## purple plague (Al2Au), (3 1 1) slab, 9.1 Å thick layer
PBEsol+D3 results
remark: doubtful: it includes the strain energy of another functional's geometry
surface energy σ: 1.9 J/m2

## Li2BaSrSb2 (P-3m1), (11-20) surface, 9.7 Å film
LDA results
remark: doubtful: it includes the strain energy of another functional's geometry
surface energy σ: 0.7 J/m2

## Zn4Pd2Pt3 (P-3m1), (0001) slab, 8.0 Å thick layer
r²SCAN+rVV10+SOC results
remark: doubtful: it includes the strain energy of another functional's geometry
surface energy σ: 1.9 J/m2

## Cu2PdSc4Mg (R-3m), (11-20) slab, 4.7 Å thick layer
PBEsol results
surface energy σ: 1.2 J/m2

## Al2O3 (P21/c), (0 1 0) slab, 6.0 Å thick layer
WC results
remark: doubtful: it includes the strain energy of another functional's geometry
surface energy σ: 1.5 J/m2
measured: Al2O3 (phase not stated): mean surface energy = 0.905 J/m² (polycrystal)

## LaYFe2CGe2 (Cm), (010) surface, 4.0 Å film
vdW-DF3-opt2 results
surface energy σ: 1.9 J/m2

## Ti4PtZn (P4/mmm), (110) surface, 8.8 Å film
WC results
remark: doubtful: it includes the strain energy of another functional's geometry
surface energy σ: 2.1 J/m2

## PdTa (P4/mmm), (1 1 0) slab, 3.9 Å thick layer
LDA results
remark: doubtful: it includes the strain energy of another functional's geometry
surface energy σ: 2.6 J/m2